We ran BLYP on a neutral interstitial O atom (O_{i}) in NaHCN2 (Pbcm, #57) (40-site supercell, all Δμ = 0 relative to the elemental phases) (remark: doubtful: it includes the strain energy of another functional's geometry) and found that its defect formation energy is 0.54 eV.
When a neutral interstitial H atom (H_{i}) in Ag5Cu6Al (Cm, #8) (36-site supercell, all Δμ = 0 relative to the elemental phases) is calculated with r2SCAN+SOC (remark: doubtful: it includes the strain energy of another functional's geometry), the defect formation energy is 0.39 eV.
We ran WC on a neutral Sc monovacancy (V_{Sc}) (site 1 of 2) in ScAgTe2 (P2/m, #10) (32-site supercell, all Δμ = 0 relative to the elemental phases) (remark: doubtful: it includes the strain energy of another functional's geometry) and found that its defect formation energy is 3.58 eV.
When a neutral H interstitial in YRhGe (Pnma) (24-atom cell, from the pure elements) is calculated with r2SCAN+D3(BJ), the defect formation energy is -0.19 eV.
When a neutral Ti monovacancy (V_{Ti}) (15-fold site) in Ti10CuSb5 (C2, #5) (32-site supercell, all Δμ = 0 relative to the elemental phases) is calculated with r2SCAN+SOC (remark: doubtful: it includes the strain energy of another functional's geometry), the defect formation energy is 1.81 eV.
When the neutral Bi self-interstitial (Bi_{i}) in La6P3As2Bi (C2/m, #12) (36-site supercell, all Δμ = 0 relative to the elemental phases) is calculated with PET-OMat-S (machine-learned potential), the defect formation energy is 2.58 eV.
We ran PET-OMat-S (machine-learned potential) on a neutral Rh-on-Au antisite (Rh_{Au}) in Mg2RhAu4 (I4/mmm, #139) (28-site supercell, all Δμ = 0 relative to the elemental phases) and found that its defect formation energy is 0.85 eV.
We ran SOGGA on a neutral Pd monovacancy (V_{Pd}) in BaPdTe (P63/mmc, #194) (24-site supercell, all Δμ = 0 relative to the elemental phases) and found that its defect formation energy is 0.26 eV.
When a neutral Pb vacancy in PbN2S2 (P212121) (40-atom cell, from the pure elements) is calculated with MACE-MPA-0 (machine-learned potential) (remark: doubtful: it includes the strain energy of another functional's geometry), the defect formation energy is 1.69 eV.
When a neutral Sc monovacancy (V_{Sc}) in MgScNb2N4 (P2/m, #10) (32-site supercell, all Δμ = 0 relative to the elemental phases) is calculated with r2SCAN-L (remark: doubtful: it includes the strain energy of another functional's geometry), the defect formation energy is 3.99 eV.
We ran DFT-PBEsol on a neutral N vacancy in ScZr4N (P-1) (36-atom cell, from the pure elements) and found that its defect formation energy is 3.95 eV.
We ran r2SCAN+D3(BJ)-ATM on a neutral Ag-on-Zn antisite (site 3 of 3) in Ca2AgZn4Ge3 (P-4m2) (30-atom cell, from the pure elements) and found that its defect formation energy is 0.43 eV.
When a neutral Sr monovacancy (V_{Sr}) in SrPtZn (P4/nmm, #129) (24-site supercell, all Δμ = 0 relative to the elemental phases) is calculated with DFT-r2SCAN, the defect formation energy is 2.81 eV.
When a neutral S monovacancy (V_{S}) (site 1 of 2) in Pb3SnS2Se2 (Pmm2, #25) (32-site supercell, all Δμ = 0 relative to the elemental phases) is calculated with MACE-MPA-0 (machine-learned potential), the defect formation energy is 2.03 eV.
When a neutral Sb monovacancy (V_{Sb}) (site 3 of 3) in ordered AlP0.25Sb0.75 (R3m, #160) (32-site supercell, all Δμ = 0 relative to the elemental phases) is calculated with PET-OMAD-S (machine-learned potential), the defect formation energy is 3.08 eV.
When a neutral Mo-on-W antisite (Mo_{W}) (next to 3 Se and 3 Te) in ordered W0.75Mo0.25SeTe (P-6m2, #187) (48-site supercell, all Δμ = 0 relative to the elemental phases) is calculated with rev-vdW-DF2 (remark: doubtful: it includes the strain energy of another functional's geometry), the defect formation energy is -0.56 eV.
We ran r2SCAN+rVV10 on a neutral As monovacancy (V_{As}) (site 5 of 5) in Ga7P2As5 (Cm, #8) (28-site supercell, all Δμ = 0 relative to the elemental phases) and found that its defect formation energy is 3.76 eV.
We ran MACE-MPA-0 (machine-learned potential) on a neutral O vacancy (next to 3 Sn and 1 Zn) in Sn2ZnO3 (Pmmn) (24-atom cell, from the pure elements) (remark: doubtful: it includes the strain energy of another functional's geometry) and found that its defect formation energy is 3.15 eV.
We ran DFT (LDA) on a neutral Y vacancy (site 2 of 4) in Y4ScSe7 (Cm) (36-atom cell, from the pure elements) (remark: doubtful: it includes the strain energy of another functional's geometry) and found that its defect formation energy is 3.53 eV.
When a neutral Sb vacancy in Ti10Al3Sb3 (P-62m) (32-atom cell, from the pure elements) is calculated with r2SCAN+SOC, the defect formation energy is 4.15 eV.
We ran r2SCAN+D4 on a neutral Se monovacancy (V_{Se}) (5-fold site) in K2Se5 (C2/m, #12) (K-rich case, periodic cell with 28 atoms) and found that its defect formation energy is -0.39 eV.
We ran DFT-PBEsol on a neutral Si monovacancy (V_{Si}) (site 4 of 7) in Sn2Ge3Si7 (Pm, #6) (24-site supercell, all Δμ = 0 relative to the elemental phases) and found that its defect formation energy is 2.02 eV.
When a neutral Au monovacancy (V_{Au}) (site 4 of 5) in Au5GaSn4 (P1, #1) (30-site supercell, all Δμ = 0 relative to the elemental phases) is calculated with optB88-vdW (remark: doubtful: it includes the strain energy of another functional's geometry), the defect formation energy is 0.34 eV.
We ran DFT-r2SCAN on a neutral Ag-on-Li antisite (Ag_{Li}) (site 2 of 2) in Li2AgMnCl6 (P1, #1) (30-site supercell, all Δμ = 0 relative to the elemental phases) and found that its defect formation energy is 2.86 eV.